At the LDA level, a parallel-aligned BN homobilayer undergoing in-plane interlayer translation from Ab Bc to Ab Ca registry (sites lettered from the bottom, anions in capitals) (remark: not checked against measurements; the LDA lacks long-range dispersion) shows an interlayer binding energy per unit area of 10.35 meV Å⁻².
At the r2SCAN + Landauer transport level, the Σ75 (7-51)[11-2] symmetric tilt grain boundary in fluorite CoSi2 (remark: this method missed its lab check on pure metals' clean boundaries; a lower structure may exist) shows a RA of 1.67 fΩ m², an electron reflection coefficient R (mean) of 57.3 % and a Landauer conductance per unit cross-sectional area of 0.3431 ×10¹⁵ S/m².
At the rev-vdW-DF2 on r2SCAN+rVV10 geometries level, one Ag atom on a free-standing 1H-MoSe2 monolayer with an Se tetravacancy, two adjacent sites vacant in both the top and bottom faces (remark: the same calculation in r2SCAN+rVV10 missed its lab check) shows a binding energy at the most stable site, relative to the free atom (positive = bound) of 2.42 eV, a relative energy of the permeation transition state (reference: isolated atom) of -0.93 eV, an energy of the lowest-energy site referenced to the adatom on the pristine sheet of -1.73 eV and an energy of the penetration transition state referenced to the adatom on the pristine sheet of -0.24 eV.
At the HSE06 level, Cu on Zr's site in monoclinic ZrO2 (space group P21/c) shows a d_min(Cu–O), q = +3 of 1.77 Å, a Cu displacement from the ideal lattice site, charge state +3 of 0.93 Å, a d_min(Cu–O), q = +2 of 1.78 Å, a Cu displacement from the ideal lattice site, charge state +2 of 0.74 Å, a d_min(Cu–O), q = +1 of 1.90 Å and a Cu displacement from the ideal lattice site, charge state +1 of 0.63 Å.
At the harmonic transition-state theory on optB88-vdW//rev-vdW-DF2 level, the reaction CH2CCHCCH* → CH2CCHC* + CH* on Ni/Si-terminated NiSi(010) (axes b < a < c) (remark: the same calculation in rev-vdW-DF2 missed its lab check on barriers) shows a log10(kf/s⁻¹) at 200 °C of -3.1, a log10(kf/s⁻¹) at 300 °C of -0.2, a log10(kf/s⁻¹) at 400 °C of 1.9, a 300 °C reverse rate constant per site at unit coverages, log10(k/s⁻¹) of 0.0 and a log10 of the reaction probability per gas-surface collision at 300 °C of 0.0.
At the rev-vdW-DF2 level, gaseous Al(C13H35N3Si3)Cl (C13H35N3Si3 has SMILES C[Si](C)(C)[N-]CCN(CC[N-][Si](C)(C)C)[Si](C)(C)C) (from the crystal with space group P21/c, 4 formula units per primitive cell) shows a μ of 5.50 D, an average Al-Cl bond distance of 2.157 Å and an average Al-N bond distance of 1.900 Å.
At the r2SCAN+rVV10 level, a free-standing (001) film of 4 cation layers cut from monoclinic (P21/c) HfO2 (in-plane lattice relaxed, with areas as cut, bare) (remark: not checked against measurements; the film left that phase as it relaxed, and what it became depends on the search; the k-mesh can miss a band edge) shows an ionisation potential averaged over the two faces of 8.52 eV, an electron affinity averaged over both surfaces of 3.34 eV and a calculated bandgap energy (counting any surface states) of 5.18 eV.
At the ωB97M-V//ωB97X-D3(BJ) level, gaseous Rh(O2CH) (name: (formato)rhodium) shows an energy change on structural relaxation of the cation after vertical ionization of -0.57 eV.